Computed values

SrCuAu intermetallic (P-6m2)
functional: r2SCAN+rVV10
energy of formation: -0.4 eV per atom